[r2SCAN+rVV10] OH-terminated amorphous SiO2 (4.1 OH nm⁻²), band of the bend of OH bonded to Si (mixed with the Si-O stretch of OH bonded to Si; motion of the slab's own bonds; the 2nd highest in wavenumber of 3 such; one mode per cell) at the reacting site before the step O-H* + (O)2Hf(C5H5)(NMe2)* → (O)3Hf(C5H5)* + HNMe2 (earlier: HfCp(NMe2)3 binds at O-H and loses NMe2 as HNMe2, then the grafted group loses NMe2 as HNMe2 to another O-H), simulation cell of 1.5 nm² (remark: not checked against measurements; one small patch, and a learned potential made the glass): infrared intensity I_⊥ (per cell, field perpendicular to the surface plane) = 2.0 km/mol